compound	case	functional	remark	solute-to-nearest-Ru distance for the Cr solute [Å]	Bader charge on the Cr solute atom [e]	Hirshfeld magnetic moment of the chromium solute [Bohr magnetons]	Voronoi volume V_V of solute Cr [Å^3]
Cr at the coincidence interface of Ru(0001) with Ti-terminated TiN(111)	most stable site, one solute atom per 1.01 nm², matched at 16:13 surface cells, rotated by 13.9°, TiN strained by 0.3% and 0.3%	r2SCAN meta-GGA	an idealized interface, with no sites tried inside the TiN	2.55	0.87	1.96	13.1